* Si-I, Pt-Sn pair (PtSi–SnSi), charge -1, spin 1/2, about C1 symmetry, nucleus: Si with 4 Si at 2.31 to 2.36 Å, 3.88 Å from the atom with the most spin: r2SCAN on HSE06 geometries (remark: sensitive to the k-mesh; the isotropic part lacks core polarization) isotropic ²⁹Si hyperfine parameter A_iso -32.5 MHz, anisotropic ²⁹Si hyperfine constant b (A∥ = a + 2b) -2.78 MHz
* initially bare Nb(110), after adsorbing 1.1 Br per nm², 0.92 nm² cell: RPBE//r2SCAN+rVV10 (remark: r2SCAN+rVV10 missed its lab check on level shifts) Φ 4.24 eV, work function change relative to the unmodified surface -0.14 eV
* reactant complex (RC) for the abstraction RhH(PF₃)₄(g) + NH₂(g) → Rh(PF₃)₄(g) + NH₃(g), doublet state: ωB97M-V//ωB97X-D3(BJ) (remark: not checked against measurements) enthalpy minus the summed enthalpies of the isolated reactants, all at 298 K -6.4 kJ/mol
* surface reaction MoP(PF₃)(ads) → MoP(ads) + PF₃(ads) on Mo/N-terminated β-Mo₂N(001): RPBE//rev-vdW-DF2 (remark: this method puts whole depositions too far uphill) ΔE of reaction with adsorbates at infinite separation 0.23 eV
* (0001)-oriented wurtzite-type Al₀.₆₇Sc₀.₃₃N between Ru(0001) electrodes at zero bias, 10 cation planes across the film, ordered cation sublattice with zigzag chains of the minority species, film's in-plane lattice imposed on hcp Ru, abrupt interfaces and a single domain assumed: PBEsol on r2SCAN+rVV10 geometries (remark: not checked against measurements) out-of-plane E-field in the film (negative if depolarizing) 1.4 MV/cm
* a-InGaO (In:Ga = 1:2), O atom (bonded to 2 In and 1 Ga; 2.92 Å from the defect) at an O vacancy (charge +2; the missing O was bonded to 2 In and 1 Ga; nearest metals In at 2.2 Å, In at 2.3 Å, Ga at 2.8 Å, Ga at 3.3 Å and Ga at 3.5 Å): r2SCAN meta-GGA (remark: not checked against measurements; a learned potential made the glass; includes a lasting rearrangement of the glass; without the cell's charged background, about 0.2 eV higher per unit of positive charge; with the core hole its sign may differ) initial-state O 1s binding energy relative to the average for oxygen in the defect-free film 0.00 eV, ΔEB(O 1s, initial state) with respect to the same site in the defect-free cell 0.20 eV
* indium vacancy (V_In) close to the interface between amorphous HfO₂ and amorphous In₂O₃, z = 3.0 Å into amorphous In₂O₃, with z = 0 at interface 1: r2SCAN meta-GGA (remark: one site in one model; one charge is only metastable; the glass itself may hold the carrier; includes a wider rearrangement of the stack; the same calculation in HSE06 missed its lab check) -1/-2 trap level above the valence band edge of amorphous In₂O₃ 2.07 eV, -1/-3 trap level above the valence band edge of amorphous In₂O₃ 1.24 eV
* amorphous multicomponent oxide with In, Ga and Zn cations in a mole ratio of 1:4:1, O atom (bonded to 1 In, 1 Ga and 1 Zn; 3.17 Å from the defect) at an O vacancy (charge +2; the missing O was bonded to 1 In, 2 Ga and 1 Zn; nearest metals In at 2.4 Å, Ga at 2.5 Å, Zn at 2.7 Å, Ga at 2.8 Å and Zn at 3.2 Å): r2SCAN meta-GGA (remark: such values missed their lab check; a learned potential made the glass; includes a lasting rearrangement of the glass) ¹⁷O quadrupole coupling constant (C_Q) 5.26 MHz, EFG asymmetry parameter η 0.16
* the reaction RhCl(PF3)2* → RhCl(PF3)* + PF3* on Rh(211) precovered with 7.9 NH per nm², 1.78 nm² cell: harmonic transition-state theory on r2SCAN+rVV10//rev-vdW-DF2 (remark: the same calculation in rev-vdW-DF2 missed its lab check on clean surfaces' barriers; the saddle has no imaginary mode on a rigid slab; the slab's lower magnetic state isn't used; may be too fast, as any rise to the separated fragments isn't counted) log10 of the reactive sticking probability at 300 °C, assuming no blocking by the layer 0.0
* [CrO₃(C₂H₄O₂)] (solvent: water), tetrahedral, singlet, ligand bound by 1 carboxyl O, protonated at carboxyl O; ligand, in any protonation state: acetate: B3LYP-D4/C-PCM with 12 explicit outer waters (remark: a species may have a lower form) average Cr–O(carboxyl) bond length 1.891 Å, average Cr–O(oxo) bond length 1.592 Å, number of hydrogen bonds accepted from the solute by outer-shell water molecules 0.00, number of solute–outer water hydrogen bonds with the solute as acceptor 5
* monoclinic ZrO₂, Cl-F pair (ClO–FO), charge -1, spin 1/2, on the O site with 3 Zr at a mean 2.09 Å and the O site with 3 Zr at a mean 2.09 Å, about C1 symmetry, nucleus: Zr with 5 O at 2.11 to 2.27 Å, 1 F at 2.35 Å and 1 Cl at 2.41 Å, 4.52 Å from the atom with the most spin: HSE06 hybrid DFT (remark: not checked against measurements; this charge is never the stable one) quadrupolar coupling constant of ⁹¹Zr -42.6 MHz, EFG asymmetry parameter η 0.50
* baddeleyite-type HfO₂, Ti-Zr pair (TiHf–ZrHf), charge -1, spin 1/2, about C1 symmetry, nucleus: Zr with 7 O at 2.03 to 2.29 Å, part of the defect, 3.85 Å from the atom with the most spin: DD-PBE0 on HSE06 geometries (remark: hardly checked against measurements for such a metal; the isotropic part is numerically unsure by about 3 MHz; the isotropic part lacks core polarization) isotropic hyperfine parameter a for zirconium-91 0.00 MHz
* sublimation 1/2 Ti2(C8H14NO2)2(OiPr)6(s) → TiC17H35NO5(g) (C8H14NO2 has SMILES COCCN=C(C)C=C(C)[O-]), P1̄ molecular crystal, 1 f.u. per primitive unit cell, hypothetical packing using the Zr analogue as template: rev-vdW-DF2 (remark: this method missed its lab check on differences between like compounds) zero-point energy change on sublimation -7.9 kJ/mol
* alpha-quartz GeO2 (P3121), F on O's site next to a vacancy of O, charge -1: r2SCAN meta-GGA (remark: such values missed their lab check) average change in germanium 2p binding energy from its perfect-crystal value for 2 atoms 2.1 Å from the defect center (initial-state approximation) -0.59 eV, average change in oxygen 1s binding energy from its perfect-crystal value for 2 atoms 2.6 Å from the defect center (initial-state approximation) -0.89 eV, average change in oxygen 1s binding energy from its perfect-crystal value for 2 atoms 2.8 Å from the defect center (initial-state approximation) -0.72 eV, average change in germanium 2p binding energy from its perfect-crystal value for 2 atoms 2.8 Å from the defect center (initial-state approximation) -0.70 eV, average change in oxygen 1s binding energy from its perfect-crystal value for 2 atoms 3.1 Å from the defect center (initial-state approximation) -0.77 eV, average change in oxygen 1s binding energy from its perfect-crystal value for 2 atoms 3.9 Å from the defect center (initial-state approximation) -1.10 eV
* amorphous multicomponent oxide with In, Ga and Zn cations in a mole ratio of 1:1:4, O atom (neighbours Zn at 1.95 Å (which has 4 O), Zn at 1.98 Å (4 O), Zn at 1.98 Å (4 O), Zn at 1.99 Å (4 O)), quench 2, defect-free, rearranged to lower energy, 1 eV broadening, energies calibrated to expt. ZnO peak: LAK with a full core hole on r2SCAN geometries (remark: such values missed their lab check; a learned potential made the glass) E_onset (O K-edge, σ = 0.25 Mb) 532.16 eV, normalized first moment of the O K-edge XAS spectrum over 528–548 eV 538.59 eV, O K-edge XAS peak position (1st of 4 peaks) 535.1 eV, energy position of oxygen K-edge XANES peak 2 of 4 537.1 eV, O K-edge photoabsorption peak location (no. 3 of 4) 542.9 eV, O K-edge XANES peak energy (peak 4 of 4) 545.1 eV
* clean strained-Si (001) surface (2×1, +1.5% in-plane strain), reaction C (second layer) + Si (top layer) → C (top layer) + Si (second layer) (direct exchange between the top two layers; the two bonded atoms swap places directly, with no adatom or vacancy to help), surface supercell of 2.44 nm²: RPBE//r2SCAN+rVV10 (remark: not checked against measurements; the reference surface relaxed to a lower form) reaction energy, E(products) − E(reactants) -0.45 eV
* amorphous In-Ga oxide (In:Ga = 2:1), Ga atom (bonded to 5 O; to 4 O without the defect; 2.50 Å from the defect) at interstitial H (charge -1; as a hydroxyl; nearest metals Ga at 2.5 Å, In at 2.5 Å, In at 2.9 Å, In at 2.9 Å and Ga at 2.9 Å): LAK on r2SCAN geometries (remark: such values missed their lab check; a learned potential made the glass; metals trap two of the electrons, and in HSE06 such forms are almost never as stable as charge +1; includes a lasting rearrangement of the glass) ⁷¹Ga C_Q 11.1 MHz
* a-GaZnO (Ga:Zn = 5:1), Ga atom (bonded to 4 O; 3.10 Å from the defect) at interstitial H (charge -1; as H on metal; nearest metals Ga at 1.7 Å, Zn at 1.7 Å, Ga at 3.0 Å, Ga at 3.1 Å and Ga at 3.2 Å): HSE06 on r2SCAN geometries (remark: such values missed their lab check; a learned potential made the glass; usually not the lowest form at this charge; includes a lasting rearrangement of the glass) ⁷¹Ga C_Q -14.2 MHz
* silicon-rich a-SiN:H ([H] = 13 at.%, cell composition Si₅₂N₅₆H₁₆), reaction Si-Si + NH3 → Si-NH2 + H-Si of one molecule with one Si-Si bond, Si–Si scission at a site chosen as representative, 2.36 Å bond, target Si bound to 1 H, 2 N and 1 Si, leaving-group Si to 3 N and 1 Si at 104°, 107° and 116° to the cleaved bond: rev-vdW-DF2 on r2SCAN+rVV10 geometries (remark: barely checked against measurements; the glass is a bond-switching model; probably about 0.2 eV too low, to judge by coupled cluster on molecules) barrier height ΔE‡ relative to the infinitely separated molecule and glass 2.26 eV, Ea (from the molecule's lowest state next to the bond) 1.30 eV
* vitreous Ta₂O₅, reaction Ta-O + CH3OH → Ta-OCH3 + H-O of one molecule with one Ta-O bond, attack at the Ta of one TaO6 unit, 2.03 Å bond taken as typical, leaving O shared by 3 Ta at 130° and 135° to this bond: transition-state theory on r2SCAN+rVV10 (remark: not checked against measurements; a learned potential made the glass; other bonds change too; includes the molecule's move from another atom, where it may react more easily; the attacked bond doesn't fully break; no tunnelling or back reaction) decadic logarithm of the kinetic prefactor in s⁻¹ with the zero-point vibrational term at 25 °C 14.6, decadic logarithm of the kinetic prefactor in s⁻¹ with the zero-point vibrational term at 400 °C 13.7, decadic logarithm of the kinetic prefactor in s⁻¹ with the zero-point vibrational term at 900 °C 13.5
* the reaction N2H4* → NH2NH* + H* on Ru(0001) precovered with 1.3 dmbd per nm², 1.59 nm² cell, dmbd: 2,3-dimethylbutadiene: RPBE//rev-vdW-DF2 Ea from the adsorbed reactant 0.95 eV, Ea,rev (from separately adsorbed products) 1.59 eV
* corundum (Al₂O₃), N-Si pair (NO–SiAl), lowest-energy structure taken separately for each charge: r2SCAN meta-GGA (remark: not checked against measurements) (+1/0) donor level above the valence band 1.52 eV, pressure derivative of the (+1/0) level position above the valence-band maximum -4 meV/GPa, d(EC − ET)/dp, +1/0 level 53 meV/GPa
* gas-phase conversion of RuOF₄ to RuO(SiHCl₂)F₃ via silylation by SiH₂Cl₂ with release of HF: transition-state theory with Eckart tunneling on PBE0-D3(BJ)//ωB97X-D3(BJ) (remark: not checked against measurements) log₁₀ of the second-order rate constant (cm³ molecule⁻¹ s⁻¹) in the infinite-pressure limit at 100 °C -31.0, log₁₀ of the second-order rate constant (cm³ molecule⁻¹ s⁻¹) in the infinite-pressure limit at 200 °C -27.6, log₁₀ of the second-order rate constant (cm³ molecule⁻¹ s⁻¹) in the infinite-pressure limit at 300 °C -25.3, log₁₀ of the second-order rate constant (cm³ molecule⁻¹ s⁻¹) in the infinite-pressure limit at 400 °C -23.7
* Ge DB backed by three Ge atoms near the Ge(001)/GeO₂ interface, 1.5 Å into the Ge from interface 2, total charge 0, reaction: Ge• + NH3 → Ge-NH2 + H: r2SCAN+rVV10 + transition-state theory with a kT/h prefactor (remark: one path at one site in one model; the bonds that change differ from those named; the released atom ends up bonded, not free; not checked against measurements) decadic logarithm of the forward rate constant in 1/s, corrected for zero-point energy, at 125 °C -2.2, decadic logarithm of the forward rate constant in 1/s, corrected for zero-point energy, at 400 °C 4.2
* Sb-substituted diamond (Fd-3m, Sb/(Sb+C) = 3.12%, Sb content 5.5×10²¹ cm⁻³), regularly spaced neutral dopants, constrained to the pristine r2SCAN cell, no SO coupling: r2SCAN meta-GGA (remark: the same calculation in HSE06 missed its lab check) calculated ΔEg (undoped host, same electron density, jellium background) -0.029 eV, electron optical mass in the jellium-doped pure host at equal carrier density 0.467 m_e, unscreened free-carrier plasma energy of the undoped crystal with as many electrons and a uniform neutralising background 4.05 eV
* Si₄O₅N₂/Si(001) stack, Si atom (bonded to 1 H at 1.53 Å, 1 O at 1.64 Å and 2 Si at 2.35 to 2.38 Å; 2.2 Å from the defect's centre; 1.0 Å into the Si from the interface) at a regular Si-Si bond with added F (charge 0; spin moment 1 μB; 0.9 Å into the Si from the interface) in a stack: r2SCAN ΔSCF on HSE06 geometries (remark: atoms' shifts narrowly missed their lab check; one small model of the interface; the mean of any spin-split line; a bond of the stack has broken; the frozen core made Si's shifts 12% too large in test molecules) defect-induced shift in the Si 2p binding energy of the same atom -0.18 eV
* ZrSi₂ (Cmcm), unsupported (110) film with a thickness of 0.84 nm, made, 14 atomic layers, symmetric Si termination, as-cut d12 = 0.37 Å to the subsurface Si layer, T = 300 K, I ∥ [11̄0]: PBEsol + non-self-consistent spin-orbit coupling on rescaled r2SCAN geometries (remark: not checked against measurements) ballistic Landauer conductance per unit width at μ − EF = -0.2 eV 3.28 G₀/nm, ballistic Landauer conductance per unit width at μ − EF = -0.1 eV 3.30 G₀/nm, ballistic Landauer conductance per unit width at μ − EF = +0.1 eV 2.69 G₀/nm, ballistic Landauer conductance per unit width at μ − EF = +0.2 eV 2.13 G₀/nm
* an O vacancy with added 2 F near the interface of monoclinic HfO2(001) on amorphous SiO2, 0.6 Å into the amorphous SiO2 from interface 1: TASK (remark: one site in one model; a metastable level in HSE06; involves a charge at which the stack's own anions bond to each other; the same calculation in HSE06 missed its lab check) E(+2/+1) − Ev, m-HfO₂ 0.36 eV
* a-InGaO (In:Ga = 1:1), Ga atom (bonded to 6 O; 2.93 Å from the defect) at interstitial H (charge -1; as H on metal; nearest metals Ga at 1.7 Å, In at 1.9 Å, Ga at 2.9 Å, Ga at 3.0 Å and In at 3.5 Å): LAK on r2SCAN geometries (remark: such values missed their lab check; a learned potential made the glass; usually not the lowest form at this charge) ⁷¹Ga C_Q 15.1 MHz
* ReAl₆ (Cmcm), Al-rich by 0.2 at.%: PBEsol + transition-state theory with r2SCAN vibrations (remark: the same calculation in r2SCAN missed its lab check on diffusion in compounds; a lower path may exist; may not be converged with the cell's size) activation energy for net-transport (not tracer) diffusion of Re along the b axis at 300 °C 4.19 eV, log10 D_Re (cm²/s) at 100 °C, ∥ b, net transport, not tracer -58.9, log10 D_Re (cm²/s) at 300 °C, ∥ b, net transport, not tracer -39.2, log10 D_Re (cm²/s) at 400 °C, ∥ b, net transport, not tracer -33.7
* gaseous ZrCl3(NEtMe), name: trichloro(ethylmethylamido)zirconium: binary-encounter-Bethe (BEB) theory on G0W0 levels//ωB97X-D3(BJ) (remark: not checked against measurements) total electron-impact ionization cross section at the peak 25.5 Å², electron kinetic energy at the ionisation cross-section peak (E_peak) 72 eV
* a-InZnO (In:Zn = 5:1), In atom (with a share of the trapped electrons; neighbours O at 2.10, 2.13 and 2.21 Å; nearest metal Zn at 3.01 Å; 2.43 Å from the defect) at interstitial H (charge -1; as a hydroxyl; nearest metals In at 2.4 Å, In at 2.7 Å, In at 2.8 Å, In at 2.8 Å and Zn at 3.2 Å): r2SCAN meta-GGA (remark: such values missed their lab check, which had only other elements; a learned potential made the glass; it may ionize in a larger cell; metals trap two of the electrons, and in HSE06 such forms are almost never as stable as charge +1; includes a lasting rearrangement of the glass) ¹¹⁵In nuclear quadrupole coupling constant (C_Q) -304 MHz, EFG asymmetry parameter η 0.79